Simulation summary

compound  system  functional  remark  result
a-Ga-Zn-O (cation ratio Ga:Zn = 5:1)  O atom (of those within 4 Å) whose 1s level changes most at an O vacancy holding one H (charge -1; with two electrons trapped on metals)  HSE06 on r2SCAN geometries  such values missed their lab check; a learned potential made the glass; some sites include a lasting rearrangement of the glass  mean abs(C_Q) of ¹⁷O over 27 sites 5.04 MHz; minimum magnitude of the ¹⁷O quadrupolar coupling constant C_Q over 27 sites 2.14 MHz; 27-site maximum of the magnitude of C_Q = eQV_zz/h for O-17 7.00 MHz; variability (1 SD) in the magnitude of the ¹⁷O QCC (C_Q) across 27 sites 1.14 MHz; average absolute quadrupolar coupling constant C_Q of O-17, 4 sites bonded to 2 Ga 6.31 MHz; average magnitude of C_Q = e²qQ/h for ¹⁷O over the 4 sites with a bonding environment of 2 Ga and 1 Zn 4.94 MHz
a-InGaZnO4 model prepared by cooling at 3 K/ps  O atom (of those within 4 Å) whose 1s level changes most at an O vacancy holding one H (charge +1)  r2SCAN meta-GGA  such values missed their lab check; a learned potential made the glass; some sites include a lasting rearrangement of the glass  mean ¹⁷O abs(C_Q), 3 sites bonded to 1 In, 1 Ga and 1 Zn 4.09 MHz